First-principles data

Task: estimate the RPBE at r2SCAN's lattice result for Ti on Si's site next to interstitial N in 4H-SiC in P63mc (4H polytype, charge 0, Cs symmetry, local vibrational mode: the 2nd highest of 2, mostly of atoms other than the defect's N, in a phonon gap) (remark: its lab check passed, but had no case like this).
Answer: harmonic wavenumber 661 cm-1

Q: What does rev-vdW-DF2 give for an ordered monolayer of the phosphonic acid C7H9O3P (R-PO(OH)2 → RPO3H* + H*, R = benzyl, H* on a surface anion) on clean anatase TiO2(101) surface (remark: this kind of calculation missed its lab check; at one density or more, protons moved, so the layer isn't quite the equation's product)?
A: The packing density with the lowest energy per molecule (out of 2.58, 3.45 and 5.17) is 2.58 molecules/nm².

Task: estimate the ωB97M-V/SMD//B3LYP-D4 result for the intermediate in the aqueous cleavage of the Si-H bond of Si(GeH3)3-H (a cluster model of SiGe) by water (helped by NH3) (3 further explicit waters, etchant at 1 mol/L, associative path; at this point: adduct).
Answer: Si-H Wiberg bond order (bond to the leaving group) 0.89, intrinsic atomic orbital charge on the central Si 0.51 e, intrinsic atomic orbital charge on the leaving H -0.15 e and Si-O Wiberg bond order (new bond) 0.42

Q: What does r2SCAN+rVV10 give for a vacuum-separated Hf0.5Zr0.5O2 (110) slab containing 6 cation planes and constructed from the tetragonal structure (space group P42/nmc) (indices based on a 3.6 × 3.6 × 5.2 Å unit cell, alternating Hf/Zr layers, 2 extra O (peroxo) per 26 Å² on each side) (remark: not checked against measurements; it may have no barrier to the lower form; only metastable)?
A: The surface energy (mean of both faces, relative to the crystal and free O2 at 0 K) is 1.98 J/m2, the energy relative to the bulk monoclinic (P21/c) phase and free O2 at 0 K is 635.1 meV per cation and the energy above the lowest structure found for this film is 32 meV per cation.

Task: estimate the ωB97M-V//ωB97X-D3(BJ) result for the gas-phase ion-pair formation e⁻ + Nb(SiMe3)Cl4 → Nb(SiMe3)Cl3⁺ + Cl⁻ + e⁻ (remark: not checked against measurements; a ground state's spin is unsure).
Answer: thermochemical threshold energy at 0 K 6.89 eV

Task: estimate the transition-state theory with Eckart tunneling on CCSD(T)//ωB97X-D3(BJ) result for the gas-phase conversion of BCl2CH3 to BCl3 via protonolysis by HCl with release of CH4 (remark: the same calculation in ωB97M-V missed its lab check on rates).
Answer: log10 of the rate constant in cm³ molecule⁻¹ s⁻¹ (100 °C, high-pressure limit) -32.8, log10 of the rate constant in cm³ molecule⁻¹ s⁻¹ (200 °C, high-pressure limit) -28.7, log10 of the rate constant in cm³ molecule⁻¹ s⁻¹ (300 °C, high-pressure limit) -26.0 and log10 of the rate constant in cm³ molecule⁻¹ s⁻¹ (400 °C, high-pressure limit) -24.1

Task: estimate the ωB97M-V/SMD//B3LYP-D4 result for the breaking of the Ti-O bond in a cluster model of TiO2, Ti(OH)3-OTi(OH)3, on reaction with OH⁻ in the aqueous phase (no further explicit waters, etchant at 1 mol/L, hydrolysis) (remark: this method missed its lab check; the metal has fewer neighbors than in many solids, so may react far more easily than its film; the metal may hold too few waters; with so few waters the barrier may be far off; ωB97M-V's barriers on metals are below measured ones; forms with a further bridge, which can be much lower, were left out).
Answer: Gibbs energy barrier at 25 °C (largest rise from the reactants or any minimum reached first) 31.2 kJ/mol and log10 of the Eyring rate per bond in s⁻¹ (25 °C, 1 mol/L of etchant) 7.3

Task: estimate the r2SCAN+rVV10//rev-vdW-DF2 result for formation of cyclo[CH(SiH)CHCHCHCH]* and H* from cyclo[CH(SiH2)CHCHCHCH]* on the Ti5Si3(0001) facet with Si/Ti termination (remark: the same calculation in rev-vdW-DF2 missed its lab check; run without spin, with rev-vdW-DF2's change with spin added; the program warned about an electronic state; the barrier may be too low, as DFT didn't follow the whole path).
Answer: activation barrier from the adsorbed reactant 0.78 eV

Q: What does optB86b-vdW give for a PtSSe (S-Pt-Se from the bottom) on SnS2 bilayer with both layers on AbC sites (registry given bottom first, anions in caps, strained to a shared lattice constant a) (remark: not checked against measurements; sensitive to the choice of valence shells)?
A: The interlayer spacing between the facing atomic planes is 2.729 Å.

Q: What does LAK on r2SCAN geometries give for a Zn atom (bonded to 4 O; 2.76 Å from the defect) at an O vacancy holding one H (charge -1; as H on metal; the missing O was bonded to 1 In and 3 Zn; nearest metals Zn at 1.9 Å, Zn at 2.0 Å, Zn at 2.1 Å, In at 2.2 Å and Zn at 3.1 Å) in indium zinc oxide (amorphous, 1 In per 3 Zn) (remark: such values missed their lab check; a learned potential made the glass; it may ionize in a larger cell; metals trap two of the electrons, and in HSE06 such forms are almost never as stable as charge +1)?
A: The quadrupole coupling C_Q of ⁶⁷Zn is -23.1 MHz.

Q: What does B3LYP-D4/C-PCM with no outer waters give for the [Pb(C6H4O7)(H2O)]²⁻ dianion in the aqueous phase (distorted seesaw, singlet, ligand bound by 1 alcohol O and 2 carboxyl O; ligand, in any protonation state: citrate)?
A: The O-H bond length of the most positive H is 0.969 Å, the zero-point energy is 336.1 kJ/mol and the coordination number of Pb is 4.

Q: What does PBEsol ΔSCF on r2SCAN+rVV10 geometries give for a C atom (bonded to 3 H and C) of intact adsorbed EtSH on fluorinated wurtzite ZnO(10-10) with 11.9 F per nm² (adsorbate coverage of 0.75 per nm²) (remark: not checked against measurements; the surface is metastable, as it has a lower form; a bond of the surface opens)?
A: The core-level C 1s binding-energy shift (relative to C bonded to 3 H and C in gaseous EtSH) is 0.39 eV.

Q: What does PBEsol give for a lone Zr adatom at a square-microfaceted A step on Ag(111) (remark: the adatom is metastable, as it's lower once it enters or rearranges the surface; functionals disagree on its spin)?
A: The energy at the step's foot relative to the terrace is -1.062 eV.

Task: estimate the HSE06 result for a vacant lanthanum site paired with zirconium replacing lanthanum in A-type lanthanum(III) oxide (global-minimum configuration found for each charge state) (remark: the supercell may bias an open shell's anisotropy; not checked against measurements).
Answer: change in formation energy at a hydrostatic volume change of -1.5% (charge -3, Fermi level at the valence band top) 45 meV, change in formation energy at a hydrostatic volume change of +1.5% (charge -3, Fermi level at the valence band top) -86 meV, change in formation energy at -2% biaxial strain in the (001) plane (charge -3, Fermi level at the valence band top) 17 meV, change in formation energy at +2% biaxial strain in the (001) plane (charge -3, Fermi level at the valence band top) -568 meV, change in formation energy at -1% strain under uniaxial stress along [100] in the most favourable orientation (charge -3, Fermi level at the valence band top) -103 meV and change in formation energy at +1% strain under uniaxial stress along [100] in the most favourable orientation (charge -3, Fermi level at the valence band top) -98 meV

Task: estimate the ωB97X-D3(BJ) result for the Ta(CH3O)2Br3 + CH3OH → Ta(CH3O)3Br2 + HBr protolysis transition state in the gas phase (S = 0 pathway).
Answer: magnitude of the imaginary frequency 352 cm-1 and total Hirshfeld charge on the first reactant's atoms 0.00 e

Task: estimate the r2SCAN result for interstitial F at the Ga core of the 30° Shockley partial in gallium(III) antimonide in #216 (Burgers vector 1/6⟨112⟩, line along ⟨110⟩, glide plane (111), core structure: glide set, with its core atoms paired along the line, one defect per 17.3 Å of line).
Answer: distance from F to its nearest atom (at the core, charge +1) 1.95 Å, Löwdin charge of F (at the core, charge +1) -0.47 e, distance of its best site from the core's centre (charge +1) 0.6 Å and excess Voronoi volume of its best site in the clean core (charge +1) -1.3 %